With PET-OMat-S (machine-learned potential), we obtain for In2GaP2Sb (I-4m2) an average volume per atom of 27.5 Å^3/atom. Calculations on RbMg4As3 (P4/mmm) with r²SCAN yield a minimum optical phonon frequency ω<sub>min</sub> at the Γ point (imaginary modes negative) of 38.89 1/cm, a mean phonon thermal conductivity κ<sub>ph</sub> at a temperature of 300 K of 2.272 W/m·K, a basal-plane (⊥ c) lattice thermal conductivity at room temperature of 3.123 W/m·K, a c-axis κ<sub>lat</sub> at room temperature of 0.569 W/m·K and an average κ<sub>L</sub> at room temperature (isotopically pure) of 2.338 W/m·K. Calculations on GdNbO4 (P2/c) with r²SCAN yield a minimum optical phonon frequency ω<sub>min</sub> at the Γ point (imaginary modes negative) of 114.8 1/cm. Calculations on CuPd<sub>2</sub>Fe (P4/mmm) (-1.5% uniaxial strain along [001]) with PBEsol yield an average volume per atom of 13.1 Å^3/atom. With HSE06, we obtain for AgCsBr<sub>2</sub> (R-3m) a calculated lowest direct band-gap energy E<sub>dir</sub> of 3.689 eV. With Stillinger-Weber (force field), we obtain for Hg2Zn3S3Te2 (R3m) a minimum optical phonon frequency ω<sub>min</sub> at the Γ point (imaginary modes negative) of 31.53 1/cm. With r2SCAN+D3(BJ)-ATM, we obtain for K<sub>6</sub>OTe<sub>2</sub> (Fm-3m) (remark: without LO-TO splitting) a highest Γ-point phonon frequency of 343 1/cm. Calculations on CuLuOTe (P4/nmm) with r²SCAN (remark: doubtful: two programs disagree under PBEsol) yield an orientationally averaged electronic relative permittivity ε<sub>r</sub>,∞ of 8.264, a direction-averaged n(0) of 2.875 and an optical birefringence (extraordinary minus ordinary) of -0.189. Calculations on Pt<sub>5</sub>Ru (Cmmm) (on the lattice of RuIr5) with LDA yield a calculated band gap of 0.00 eV. With SCAN0, we obtain for Al<sub>2</sub>Sc<sub>3</sub>N<sub>5</sub> (R-3m) (+3% biaxial strain in the (0001) plane, other dimensions held) a calculated band gap of 2.61 eV. With CHGNet 0.3.0 (machine-learned potential), we obtain for Zn<sub>2</sub>BeSe<sub>3</sub> (P3m1) (at 1 GPa) a minimum optical phonon frequency ω<sub>min</sub> at the Γ point (imaginary modes negative) of 38.20 1/cm. Calculations on GaAlBAs3 (Imm2) with MACE-MPA-0 (machine-learned potential) yield an isotropic shear modulus μ (Hill approximation) of 34.60 GPa, a Young's modulus E in the Hill approximation of 90.13 GPa, a Poisson's ratio (Voigt–Reuss–Hill average) of 0.302, a Vickers hardness (empirical model) of 5.224 GPa, a longitudinal wave velocity of the polycrystalline aggregate of 5.179 km/s and an aggregate shear-wave velocity V<sub>S</sub> of 2.756 km/s. With HSE06, we obtain for Sc2ZnHfO6 (R3) an average volume per atom of 11.7 Å^3/atom. Calculations on RhPtScMg (F-43m) with r²SCAN yield a Fermi velocity averaged over the Fermi surface of 4.172 10⁵ m/s, an isotropic shear modulus μ (Hill approximation) of 42.51 GPa, a Young's modulus E in the Hill approximation of 116.1 GPa, a single-crystal elastic constant C11 of 169.3 GPa, a single-crystal elastic constant C12 of 131.5 GPa and a single-crystal elastic constant C44 of 72.44 GPa. With PET-OMat-S (machine-learned potential), we obtain for AlIrV<sub>6</sub> (Pm-3) a heat of formation of -0.34 eV atom⁻¹. With GFN1-xTB (tight binding), we obtain for Sn3Si2Ge (Imm2) (-1.5% biaxial strain in the (001) plane, other dimensions held) (remark: without LO-TO splitting) a highest Γ-point phonon frequency of 417 1/cm. With PBEsol, we obtain for SnAg<sub>5</sub> (C2) (-3% biaxial strain in the (100) plane, other dimensions held) a minimum optical phonon frequency ω<sub>min</sub> at the Γ point (imaginary modes negative) of 75.22 1/cm. With LDA, we obtain for ZrSn2Te6 (R-3) a single-crystal elastic constant C33 of 47.60 GPa, a single-crystal elastic constant C44 of 5.26 GPa and a Poisson's ratio (Voigt–Reuss–Hill average) of 0.402. With PET-OMat-S (machine-learned potential), we obtain for NaAgGa2Te4 (I-4) (-2.25% biaxial strain in the (001) plane, other dimensions held) a minimum optical phonon frequency ω<sub>min</sub> at the Γ point (imaginary modes negative) of 17.24 1/cm. Calculations on K2NaP (F-43m) with WC yield a heat of formation of -0.23 eV atom⁻¹. Calculations on Sn<sub>4</sub>SSe<sub>2</sub>Te (P2/m) (on the lattice of Pb4SSe2Te) with PBEsol (remark: without LO-TO splitting) yield a highest Γ-point phonon frequency of 141 1/cm. Calculations on Zr3S2Se4 (P-3m1) with HSE06+D3(BJ) yield a calculated lowest direct band-gap energy E<sub>dir</sub> of 1.719 eV. Calculations on SnRbP (R3m) (on the lattice of KSnP) with r2SCAN+D3(BJ) yield a calculated lowest direct band-gap energy E<sub>dir</sub> of 1.104 eV. Calculations on AgSrSi<sub>3</sub> (I4mm) with r²SCAN yield a lattice parameter a of 4.386 Å, a c-axis lattice parameter of 10.25 Å, a crystal density of 4.712 g/cm^3, an average distance from each atom to its closest neighbor of 2.684 Å, a shortest center-to-vertex distance in the Ag coordination polyhedron of 2.557 Å and a longest Ag bond length in the first coordination shell of 2.569 Å. Calculations on ScGaAlN3 (Imm2) with PET-OMAD-S (machine-learned potential) (remark: without LO-TO splitting) yield a highest Γ-point phonon frequency of 628 1/cm. With evGW0@r2SCAN, we obtain for KAu2PSe4 (I222) (at 6 GPa) a calculated band gap of 0.81 eV. Calculations on AlCoGe (P4/nmm) (+2% biaxial strain in the (110) plane) with r²SCAN (remark: without LO-TO splitting) yield a highest Γ-point phonon frequency of 339 1/cm. With optB86b-vdW, we obtain for InGa3Sb4 (R3m) an average volume per atom of 30.8 Å^3/atom. With r²SCAN, we obtain for ZnCdSi<sub>2</sub>P<sub>4</sub> (I-4) a directional harmonic mean hole mass ⟨1/m<sub>h</sub>*⟩⁻¹ of 0.352 mₑ. Calculations on rock-salt cadmium(II) selenide (at 1 GPa) with SCAN (remark: doubtful: the average over energy may be far from the value at the Fermi level itself, and can even change the other way) yield a density of states within about 0.2 eV of the Fermi energy of 0.209 states/eV per atom and a Fermi velocity averaged over the Fermi surface of 3.381 10⁵ m/s. With HSE06, we obtain for ZnBaSr<sub>4</sub> (P4/mmm) a calculated band gap of 0.00 eV. Calculations on Al<sub>2</sub>SeSBr<sub>2</sub> (P-1) with LDA (remark: doubtful: it relaxed to a cell whose proportions differ from the given one's by over 8%) yield an average volume per atom of 25.3 Å^3/atom.